compound; symmetry; case; method; remark; result
β-molybdenum disilicide; #180; interstitial Ru atom; r2SCAN; may be far off, from a poor partition; Bader charge on Ru for defect charge state q = -2 -2.75 e
amorphous phase of InGaZnO4 (270 K/ps quench); -; "O atom (bonded to 2 In, 1 Ga and 1 Zn; 3.14 Å from the defect) at interstitial H (charge -1; as a hydroxyl; nearest metals Ga at 2.5 Å, Ga at 2.6 Å, Zn at 2.6 Å, Ga at 2.8 Å and Zn at 2.9 Å)"; HSE06 on r2SCAN geometries; "such values missed their lab check; a learned potential made the glass; it may ionize in a larger cell; metals trap two of the electrons, and in HSE06 such forms are almost never as stable as charge +1"; NQCC C_Q for ¹⁷O -2.90 MHz
AlN (aluminum nitride); -; K at the Al position, charge -2, no free-carrier scattering, 1e20 defects/cm³, averaged over directions; PBEsol (partly with r2SCAN force constants) + T-matrix and Boltzmann transport; "the same calculation in r2SCAN missed its lab check on dopants that give free carriers; the defect's scattering is probably a little low"; "phonon thermal conductivity at 200 K 153 W/m-K; phonon thermal conductivity at 400 K 89.7 W/m-K; phonon thermal conductivity at 600 K 65.9 W/m-K"
amorphous indium gallium zinc oxide with an atomic ratio of In:Ga:Zn = 5:1:6; -; "In atom (bonded to 5 O; 3.15 Å from the defect) at interstitial H (charge -1; as a hydroxyl; nearest metals Zn at 2.4 Å, Zn at 2.5 Å, In at 2.6 Å, In at 2.6 Å and In at 3.1 Å)"; HSE06 on r2SCAN geometries; "such values missed their lab check, which had only other elements; a learned potential made the glass; it may ionize in a larger cell; metals trap two of the electrons, and in HSE06 such forms are almost never as stable as charge +1; includes a lasting rearrangement of the glass; the sign means little, as η is near 1"; ¹¹⁵In nuclear quadrupole coupling constant (C_Q) -138 MHz
the gas-phase dissociative ionization e⁻ + Zr(SH)2 → Zr(SH) + SH⁺ + 2 e⁻; -; -; ωB97M-V//ωB97X-D3(BJ); "not checked against measurements; a ground state's spin is unsure"; 0 K thermochemical threshold energy 14.49 eV
a single Ru adatom at a B step (with a triangular microfacet), with Mn in every third site of its edge, of Ru(0001); -; -; transition-state theory on r2SCAN+rVV10 with PBEsol's prefactor; "this method missed its lab check on barriers; the program warned about an electronic state; functionals disagree on its spin; the added element's arrangement is assumed"; "single-path rate of adatom descent at the step via the hopping mechanism at 25 °C 0.069 s⁻¹; single-path rate of adatom descent at the step via the hopping mechanism at 100 °C 36 s⁻¹; single-path rate of adatom descent at the step via the hopping mechanism at 250 °C 44000 s⁻¹; single-path rate of adatom descent at the step via the hopping mechanism at 400 °C 2.3e+06 s⁻¹"
fluorinated α-Al2O3(0001), with 15.3 bridging F per nm²; -; recoil ejection of F from the surface, kick along the outward normal to the F atom, which has 2 F-Al bonds to the surface and is outermost, 1.37 nm² cell at 0 K, one trajectory after a recoil of 9.357 eV; r2SCAN molecular dynamics; -; net potential-energy increase ΔE_p after 63.84 fs 7.74 eV
amorphous indium gallium zinc oxide with an atomic ratio of In:Ga:Zn = 1:1:2; -; "Ga atom (bonded to 4 O; 3.22 Å from the defect) at an O vacancy (charge 0; the missing O was bonded to 2 Ga and 1 Zn; nearest metals Ga at 1.5 Å, Ga at 1.8 Å, Ga at 3.2 Å, Zn at 3.3 Å and Zn at 3.4 Å)"; LAK on r2SCAN geometries; "such values missed their lab check; a learned potential made the glass; includes a lasting rearrangement of the glass; the sign means little, as η is near 1"; C_Q (e²qQ/h) of ⁷¹Ga 14.3 MHz